Simulation summary

With HSE06, we obtain for a P_N-V_N pair in gallium nitride (net magnetization 1 μB (q = 0), 0 μB (q = -1)) (remark: such energies were too low in their lab check) a vertical excitation energy from the defect level to the CBM, initial charge state -1 of 1.07 eV and a vertical emission energy for radiative capture of a hole by the defect in charge state -1 of 2.14 eV.
Calculations on MoO₂Br₂_ads + Si_ads → MoO₂Br_ads + SiBr_ads on the tetragonal MoSi₂(110) surface terminated by both Mo and Si with rev-vdW-DF2 (remark: this method puts whole depositions too far uphill) yield a reaction energy with each species adsorbed separately of 0.48 eV.
Calculations on an O atom (bonded to 3 Ga at 1.86 to 1.91 Å) (the higher in coupling of 2 such) in amorphous GaZnO_x (Ga/Zn = 5/1) (pristine structure from quench run 3) with r2SCAN with semicore states (remark: such values missed their lab check; a learned potential made the glass) yield a NQCC C_Q for ¹⁷O of 6.35 MHz.
Calculations on Cl substituting for Si at the Σ9 (221)[1-10] symmetric tilt grain boundary in fluorite CoSi2 (0.79 solute atoms per nm²) with PBEsol (remark: not checked against measurements) yield a segregation energy at the most favorable site relative to the corresponding bulk CoSi₂ site, negative if segregating of -0.82 eV.
Calculations on Nb(i-C3H7)F₄(g) + e⁻ → NbF₄⁻(g) + i-C3H7(g) with B2GP-PLYP-D3(BJ)//ωB97X-D3(BJ) (remark: not checked against measurements) yield a thermochemical onset at 0 K of 0.58 eV.
Calculations on a Cl atom (in AlCl2; bonded to Al; accepting an H bond from O; one of 2 alike) of the adsorbed product of the step O-H* + AlCl3 → O-AlCl2* + HCl on OH-terminated anatase TiO₂(001) (4.7 terminal OH nm⁻²) (surface coverage 0.78 nm⁻²) with PBEsol ΔSCF on r2SCAN+rVV10 geometries (remark: not checked against measurements; the real surface's full reconstruction is left out; the product may have lower forms) yield a Cl 2p3/2 XPS chemical shift referenced to the Cl atom bonded to Al in the free AlCl₃ molecule of -1.98 eV.
Calculations on a C atom (in C6H15O3Si; bonded to 2 H, O and C; one of 3 alike) of reacted Si(OEt)4 (split into C6H15O3Si (on Hf and O) and C2H5O (on Hf)) on fluorinated m-HfO₂(001) with 7.6 bridging F/nm² (surface coverage 0.95 nm⁻²) with PBEsol ΔSCF on r2SCAN+rVV10 geometries (remark: its lab check passed, but had no case like this; one of several forms of this termination; the surface is metastable, as it has a lower form; other products may be lower) yield a C 1s BE (vs. E_vac of the adsorbate-free surface, one-point calibration to experiment) of 292.11 eV.
With r2SCAN+rVV10//rev-vdW-DF2, we obtain for the SiH₂Cl₂* → SiHCl₂* + H* step on Ni/Si-terminated NiSi(111) carrying 0.6 preadsorbed 1,4-diisopropyl-1,4-diazabutadiene (iPr-dad) ligands per nm² (1.54 nm² cell, iPr-dad: 1,4-diisopropyl-1,4-diazabutadiene) (remark: the same calculation in rev-vdW-DF2 missed its lab check on clean surfaces' barriers) a forward activation barrier from the adsorbed reactant of 0.32 eV, an Ea,rev (from separately adsorbed products) of 1.92 eV and an energy of the activated complex relative to the reactant in the gas phase of -0.15 eV.
Calculations on adsorbed AlH₂Cl on θ-CuAl₂(101) with mixed Al/Cu termination with RPBE//rev-vdW-DF2 (remark: the same calculation in rev-vdW-DF2 missed its lab check on binding energies) yield an adsorption Gibbs free energy ΔG_ads(T, p) at T = 200 °C and p = 10 Pa, harmonic approximation of 0.23 eV, an adsorption Gibbs free energy ΔG_ads(T, p) at T = 300 °C and p = 10 Pa, harmonic approximation of 0.49 eV and an adsorption Gibbs free energy ΔG_ads(T, p) at T = 400 °C and p = 10 Pa, harmonic approximation of 0.74 eV.
Calculations on gaseous Ge(SiCl3)Cl3 (name: trichloro(trichlorosilyl)germane) with binary-encounter-Bethe (BEB) theory on G0W0 levels//ωB97X-D3(BJ) (remark: not checked against measurements) yield a rate coefficient for ionization by electron impact (Maxwell–Boltzmann distribution, k_BT_e = 2 eV) of 3.8e-16 m³/s, a rate coefficient for ionization by electron impact (Maxwell–Boltzmann distribution, k_BT_e = 3 eV) of 4e-15 m³/s, a rate coefficient for ionization by electron impact (Maxwell–Boltzmann distribution, k_BT_e = 5 eV) of 3.1e-14 m³/s and a rate coefficient for ionization by electron impact (Maxwell–Boltzmann distribution, k_BT_e = 10 eV) of 1.7e-13 m³/s.
Calculations on gaseous CuCl(NMe3) (name: chloro(trimethylamine)copper) with r2SCAN-D4//ωB97X-D3(BJ) (remark: not checked against measurements; the ion is at best metastable) yield a negative-ion vertical detachment energy (ion made up of loosely held fragments) of 1.85 eV.
With r2SCAN+rVV10, we obtain for the etch step H(g) → H (on the site's neighbour N), with the surface's Si-N parted (the first reaction of H• near the Si-N back bond of (*N)2SiF2; once the site has reacted with 1 HF) on amorphous Si3N4 with 4.3 F and 4.3 NH per nm² (near the site: one N that starts bonded to Si at 1.72, Si at 1.74 and Si at 1.77 Å, 1.16 nm² cell) (remark: one patch of a glass that a learned potential made; one site of one small amorphous model; the surface is metastable, as it has a lower form) a TS Hirshfeld charge (reacting H atom) of 0.03 e.